{"formula": "Mo(110), with half a layer of O in threefold hollows (2×1)", "case": "surface Mo atom (bonded to O and 10 Mo, and to C of the adsorbate; 1.1 Å below the adsorbate-free surface's top heavy atom) beside reacted Hf(MeCp)2Me(OMe) (split into C13H17HfO (on Mo and O) and CH3 (on Mo)), coverage 0.55 per nm²", "xc": "r²SCAN+rVV10", "remark": "other products may be lower", "molybdenum–oxygen bond length [Å]": 2.08, "lower end of the Mo–Mo bond-length range [Å]": 2.57, "longest Mo–Mo bond [Å]": 3.24, "Mo(surface)-C(adsorbate) bond distance [Å]": 2.25}